Simulation summary

[PBE0@PBE] Sr2HfZrO6 in Pmm2: computed smallest direct gap = 6.450 eV
[PET-MAD-S 1.6 (machine-learned potential)] MgZn3P2S in P4/mmm, #123: formation energy = -0.20 eV/atom
[WC] Zr8Mo4CN3 in P-3m1, #164 (remark: doubtful: it includes the strain energy of another functional's geometry): formation energy = -0.70 eV/atom
[PBEsol] tetragonal ZrO2: mean electron effective mass = 0.79 m_e
[revTPSS] HfLiTeSe in R3m, #160, under 8 GPa: computed band gap = 0.00 eV
[GFN1-xTB (tight binding)] Al5B2P7 in Imm2, #44, (001)-plane biaxial strain: -1.5%: volume = 18.3 Å³/atom
[PBE+D4] Na5PF2 in P4/mmm, #123, under 3 GPa (remark: doubtful): density of states within about 0.2 eV of the Fermi level = 0.080 states/eV per atom
[LAK] CrO2 in P42nm, #102 (remark: not the ground state): density of states within about 0.4 eV of the Fermi level = 0.477 states/eV per atom, largest spin moment on one atom = 2.158 μB